Q: What does GGA-PBEsol give for Li3OCl (Pm-3m)?
A: The lattice parameter along the a axis is 3.839 Å, the volumetric mass density is 2.120 g/cc and the mean nearest-neighbour distance is 2.079 Å.
In the lab, it shows a = 3.91 Å (antiperovskite).

Task: estimate the GGA-PBE result for ScN (P63/mmc).
Answer: directionally averaged hole effective mass (harmonic mean) 0.342 mₑ

Q: What does GGA-PBE give for PdPtSi (P-62m)?
A: The mean density of states in a window of roughly ±0.2 eV centred on EF is 0.182 states/eV per atom.

Q: What does PET-MAD-S 1.6 (machine-learned potential) give for HfSi5C4Ge2 (Pmm2) (ε_biax = +1.6% in the (100) plane)?
A: The volume per atom is 14 A^3/atom.